Simulation summary

compound	space group	case	method	remark	formation energy [eV per atom]
AlBNAs	P-6m2	-	PBE+D3(BJ)	-	-0.17
ScZr2V	Pmm2	-	PET-OMat-S (machine-learned potential)	-	0.22
MoSSe	-	atomically thin sheet	PBE	doubtful: it includes the strain energy of another functional's geometry	-0.78
Sr₂SbNbO₆	Pmm2, orthorhombic	-	MACE-MPA-0 (machine-learned potential)	doubtful: it includes the strain energy of another functional's geometry	-2.50
ordered Hf₀.₂₅Ti₀.₇₅N	Pm-3m, cubic	-	r2SCAN+SOC	doubtful: it includes the strain energy of another functional's geometry	-1.90
ordered W₀.₅Mo₀.₅Si₂	P2, monoclinic	-	PET-OMat-S (machine-learned potential)	-	-0.36
Ga₃PAsSb	P3m1, trigonal	-	PBE	-	-0.26
RuPtIr₄Si₆	I-42m, tetragonal	-	PET-OMat-S (machine-learned potential)	doubtful: it relaxed to a cell whose proportions differ from the given one's by over 8%	-0.36
TaVCN	P4/mmm	-	PET-MAD-S 1.6 (machine-learned potential)	-	-0.89
In₂GaPAs₂	Immm, orthorhombic	-	PBEsol	-	-0.02
IrNiCu₂	P4mm, tetragonal	-	PBEsol	-	0.07
LaLuGa₂O₆	I-42m, tetragonal	-	LDA	doubtful: it includes the strain energy of another functional's geometry	-3.02